{"formula": "bare monoclinic ZrO2(-111)", "case": "surface Zr atom (bonded to 6 O, and to Cl of the adsorbate; 1.3 Å below the adsorbate-free surface's top heavy atom; one of 2 alike) beside reacted Cl2 (split into Cl (on O) and Cl (on Zr)), coverage 0.75 per nm²", "xc": "r2SCAN on r2SCAN+rVV10 geometries", "remark": "other products may be lower", "Bader charge of Zr (ground state) [e]": 2.62, "Bader charge of Zr (with the core hole, counting its charge) [e]": 2.65, "range of the initial-state Zr 3d5/2 shifts over the like atoms (highest less lowest) [eV]": 0.21}